Simulation summary

orthorhombic Cd1 Mg1 O3 Zn1 (Imm2), -3% uniaxial strain along [100] | GGA-PBE | theoretical direct band gap 0.696 eV
monoclinic Li1 O4 V2 (P2_1/m) | GGA-PBE | shortest O–neighbor distance in the first coordination shell 1.904 Å | longest O–X distance (X = first-shell neighbor) 2.201 Å
hexagonal S4 V1 W1 (P-6m2) | LDA | electronic density of states near the Fermi level (within about 0.2 eV) 0.511 states/eV per atom | spin polarisation of the electronic states near the Fermi level -7.81 % | largest on-site spin moment 0.155 Bohr magnetons
rhombohedral Al2 Co1 Mn1 Pt4 (R-3m) | GGA-PBEsol | E_f -0.55 eV per atom
B6N5As (R32) | GFN1-xTB (tight binding) | electron effective mass 1.01 m_0
cubic Au1 I6 In1 Rb2 (Fm-3m) | PET-OMat-S (machine-learned potential) | volume per atom 42.2 Å³ per atom
hexagonal Mo1 S2 Se2 Ta1 (P-6m2) | PBE+D3(BJ) | Fermi-level density of states 0.460 states/eV per atom
rhombohedral TlBiSe2 (thallium bismuth selenide) (R-3m), at 3 GPa | HSE | theoretical band gap 0.32 eV